Computed values

formula; case; theory; remark; ion-clamped dielectric constant in the a direction; ε∞ (E ∥ b); ε^∞_cc
anatase-phase TiO2; epitaxial (101) film at +2% misfit strain, C2/m symmetry, axes referred to the undistorted anatase cell; DFT (PBEsol); the same calculation in PBEsol on the r2SCAN+rVV10 structure missed its lab check; 7.04; 6.64; 6.29
hafnium-alloyed rutile TiO2 containing 2 Hf in place of Ti per 8 formula units; single SQS, zero stress, space group P1, ideal rutile axes with a ≤ b; DFT (PBEsol); the same calculation in PBEsol on the r2SCAN+rVV10 structure missed its lab check; 6.28; 6.29; 7.47
anatase-type TiO2 with Ti-site co-doping by 3 Ga and 3 Ta per 8 formula units; single quasirandom supercell with P1 symmetry at zero stress, a ≤ b along the ideal anatase axes; DFT (LDA); the same calculation in PBEsol on the r2SCAN+rVV10 structure missed its lab check; 5.00; 5.38; 4.75
perovskite phase of GdScO3; Pnma phase, no external stress, a ≤ b ≤ c in pseudocubic notation; PBEsol on r²SCAN+rVV10 geometries; this method missed its lab check; 4.67; 4.93; 4.93
perovskite phase of KNbO3; (001) film, +3% biaxial epitaxial strain, Amm2, apc ≤ bpc; DFT (LDA); the same calculation in PBEsol on the r2SCAN+rVV10 structure missed its lab check; 4.97; 4.97; 5.66
(001)-oriented SrTiO3/SrHfO3 perovskite superlattice; 1 and 1 cation planes in turn, stress-free, space group Pc, pseudocubic axes a ≤ b; PBEsol on r²SCAN+rVV10 geometries; "this method missed its lab check; its symmetry isn't settled"; 5.05; 5.05; 5.20
rutile TiO2 with 4 F for O and 1 Ti vacancy in 16 formula units; lowest arrangement found, stress-free, space group P1, the ideal rutile cell's axes a ≤ b; DFT (PBEsol); the same calculation in PBEsol on the r2SCAN+rVV10 structure missed its lab check; 6.39; 6.45; 7.58
rutile-structured TiO2 with 2 lutetium substituted for titanium and 1 missing oxygen atom per 12 formula units; zero-stress geometry in Pm, lowest-energy atomic arrangement found, directions of the perfect rutile cell, taking a ≤ b; DFT (PBEsol); "the same calculation in PBEsol on the r2SCAN+rVV10 structure missed its lab check; the rutile cell can't hold a distortion that may lower it"; 5.87; 5.87; 6.52